{"formula": "Si(100)-(2×1), with one OH and one H on each dimer, and every OH on the same side of the row", "case": "recoil ejection of Si(OH) from the surface, single trajectory, recoil energy 8.674 eV, whole Si(OH) group kicked along the outward surface normal, 3 Si–Si bonds to the surface, group's Si atom 2.04 Å below the topmost atom, 1.18 nm² cell, 0 K", "xc": "r²SCAN molecular dynamics", "E_k of Si(OH) normal to the surface (t = 8.67 fs) [eV]": 7.68, "E_k of Si(OH) normal to the surface (t = 19.17 fs) [eV]": 5.33, "E_k of Si(OH) normal to the surface (t = 29.67 fs) [eV]": 3.53, "E_k of Si(OH) normal to the surface (t = 43.17 fs) [eV]": 2.50, "E_k of Si(OH) normal to the surface (t = 59.67 fs) [eV]": 1.93, "E_k of Si(OH) normal to the surface (t = 79.17 fs) [eV]": 1.38}